DFT results

When Ta₅Si₃ (211) on a bcc W (110) substrate is calculated with r2SCAN+rVV10, the work per unit area to separate the interface into two free surfaces is 5.13 J m-2, the shortest distance across the interface is 2.40 Å and the contact potential difference Φ(Ta₅Si₃) − Φ(W) is -0.483 eV.